Calculated properties

r²SCAN run on MgHgS2 [P3m1], (11-20) surface, ending in MgHgS2 over MgHgS2 finished: isotropic part of the surface stress tensor (positive for tension) = 0.2 N/m
r²SCAN run on CuSi64 [R-3m], (10-11) surface, ending in 8 Si over 8 Si, 8 Si, 8 Si and Cu finished: isotropic part of the surface stress tensor (positive for tension) = 0.7 N/m
r²SCAN run on YCuAs2 [P4/nmm], (102) surface, ending in CuAs over Y finished: isotropic part of the surface stress tensor (positive for tension) = 0.0 N/m
r²SCAN+U run on GdVO3 [Pnma], (100) surface, ending in 2 O over Gd finished: isotropic part of the surface stress tensor (positive for tension) = 0.2 N/m
r²SCAN run on YbHgPb [P63/mmc], (10-10) surface, ending in HgPb over 2 Yb finished: isotropic part of the surface stress tensor (positive for tension) = 1.9 N/m
r²SCAN+rVV10 run on InCd2AgS4(010) slab [#8], InCd2AgS4 termination above InCd2AgS4 finished: isotropic part of the surface stress tensor (positive for tension) = 0.3 N/m
r²SCAN run on Ti5HfC5(001) slab [#12], a half layer of Ti termination above TiC finished: isotropic part of the surface stress tensor (positive for tension) = 0.5 N/m
r²SCAN run on IrFe4(101) slab [#87], Fe termination above Fe and Ir finished: isotropic part of the surface stress tensor (positive for tension) = 3.2 N/m
r²SCAN run on Ga2CuPtSr(100) slab [#129], Ga2CuPtSr termination above Ga2CuPtSr finished: isotropic part of the surface stress tensor (positive for tension) = 0.9 N/m
r²SCAN+rVV10 run on PtK2Br4(100) slab [#123], a half layer of K termination above 2 Br finished: isotropic part of the surface stress tensor (positive for tension) = -0.2 N/m
r²SCAN run on Y5Si4 [P21/c], (010) surface, ending in 3 Y over Y finished: isotropic part of the surface stress tensor (positive for tension) = 0.7 N/m
r²SCAN run on TaSc5C4(20-1) slab [#12], a half layer of Sc termination above Sc and 2 C finished: isotropic part of the surface stress tensor (positive for tension) = -0.7 N/m
r²SCAN run on rutile CrO2(100) slab, O termination above Cr finished: isotropic part of the surface stress tensor (positive for tension) = 2.0 N/m
r²SCAN run on B2 AgMg(111) slab [#221], a half layer of Ag termination above Mg finished: isotropic part of the surface stress tensor (positive for tension) = 0.8 N/m
r²SCAN run on Ir2SrGe2(101) slab [#139], Ge termination above Ir finished: isotropic part of the surface stress tensor (positive for tension) = -0.7 N/m
r²SCAN run on Ga3ZnTi4(102) slab [#69], Ga3ZnTi4 termination above Ga3ZnTi4 finished: isotropic part of the surface stress tensor (positive for tension) = 2.7 N/m
r²SCAN run on Sc2Ni2Sn [P4/mbm], (110) surface, ending in half a plane of Sn over Sc finished: isotropic part of the surface stress tensor (positive for tension) = 1.4 N/m
r²SCAN run on Zr5S8(0001) slab [#166], a half layer of Zr termination above 3 S finished: isotropic part of the surface stress tensor (positive for tension) = -0.6 N/m
r²SCAN run on Pb3P2O8(100) slab [#15], a half layer of Pb termination above O finished: isotropic part of the surface stress tensor (positive for tension) = 0.2 N/m
r²SCAN run on Ca3Si2P4 [P21/c], (10-1) surface, ending in Si over SiP finished: isotropic part of the surface stress tensor (positive for tension) = 0.6 N/m
r²SCAN run on CsCl-type CoSi(110) slab, CoSi termination above CoSi finished: isotropic part of the surface stress tensor (positive for tension) = 5.9 N/m
r²SCAN run on AlB2-type TiB2(10-11) slab [#191], B termination above Ti finished: isotropic part of the surface stress tensor (positive for tension) = 2.4 N/m
r²SCAN run on Ti6Ga2C [Fm-3m], (110) surface, ending in half a plane of Ti over Ti2Ga2C finished: isotropic part of the surface stress tensor (positive for tension) = 1.2 N/m
r²SCAN run on Ta2Ti2C3(100) slab [#12], a half layer of C termination above Ta finished: isotropic part of the surface stress tensor (positive for tension) = 1.8 N/m
r²SCAN run on RhScSi2(100) slab [#62], Si (out of ScSi) termination above Sc (out of ScSi), Rh, Si, Si, Rh and ScSi finished: isotropic part of the surface stress tensor (positive for tension) = 1.1 N/m
r²SCAN+rVV10 run on C8HN4O2Rb(101) slab [#14], OH (out of C3OH) termination above CN (out of CN2), a half layer of Rb2C8O2N2, N (out of CN2), 3 C (out of C3OH) and N finished: isotropic part of the surface stress tensor (positive for tension) = 0.1 N/m
r²SCAN run on V3SiC(010) slab [#63], a half layer of Si termination above 2 V finished: isotropic part of the surface stress tensor (positive for tension) = 1.6 N/m
r²SCAN+rVV10 run on La2SbN [P4/nmm], (001) surface, ending in La over Sb finished: isotropic part of the surface stress tensor (positive for tension) = 0.5 N/m
r²SCAN run on Ba3P6O6N8(0001) slab [#147], a half layer of Ba termination above Ba and 3 O finished: isotropic part of the surface stress tensor (positive for tension) = 0.7 N/m
r²SCAN run on YAl [Cmcm], (001) surface, ending in YAl over YAl finished: isotropic part of the surface stress tensor (positive for tension) = 0.9 N/m
r²SCAN run on Ti2NiP5 [Pnma], (101) surface, ending in Ni over 2 P finished: isotropic part of the surface stress tensor (positive for tension) = 1.6 N/m
r²SCAN run on EuSi6(110) slab [#63], 2 Si termination above 2 Si and Eu finished: isotropic part of the surface stress tensor (positive for tension) = 0.0 N/m